{"compound": "SiH₃Br on a C54 TiSi₂(131) surface terminated by both Si and Ti atoms (indexed with a < b < c)", "method": "r²SCAN+rVV10//rev-vdW-DF2", "remark": "the same calculation in rev-vdW-DF2 missed its lab check; some starts fell apart, so it may be short-lived", "ΔE_ads (negative for stable adsorption) [eV]": -1.71, "formation energy referenced to gas-phase SiH₄, HBr and H₂ [eV]": -2.48}
{"compound": "a Si dangling bond (backed by two Si and one O) near the interface of HfSiO4 on Si(001)", "system": "0.6 Å into the Si from interface 2, the lower (001) face of Si against HfSiO4, total charge 0, reaction: Si-H + H′2 → Si-H′ + HH′", "method": "HISS", "remark": "one path at one site in one model; the same calculation in HSE06 missed its lab check", "barrier for the forward reaction [eV]": 2.21, "reverse reaction barrier [eV]": 2.20, "ΔE_rxn [eV]": 0.01}
{"compound": "rutile-phase SnO₂(110), clean", "system": "band of the antisymmetric Sn-O stretch of O bonded to Mo and three Sn (the higher in wavenumber of 2 such; one mode per cell) at the reacting site after the step MoO2Cl2 → MoO2Cl* + Cl*, cell covering 1.3 square nanometres", "method": "r²SCAN+rVV10", "remark": "the product may have lower forms", "average interatomic distance in the bonds that stretch [Å]": 2.111, "axial component of the bond's Cartesian interatomic force constant [eV/Å²]": 5.5}
{"compound": "hafnium oxide", "space_group": "Pca2₁", "system": "C-on-O substitution (CO), O site in a shell of 4 Hf, mean radius 2.18 Å, charge states -1 and -2 with net moments of 1 μB and 0 μB respectively", "method": "DD-r²SCAN", "remark": "such barriers missed their lab check, and real ones can be far lower", "classical electron capture barrier at charge -1 from the configuration coordinate diagram [eV]": 1.12, "electron capture barrier from Marcus theory (initial charge state -1) [eV]": 1.10, "Marcus activation energy for hole capture by the defect in charge state -2 [eV]": 1.42}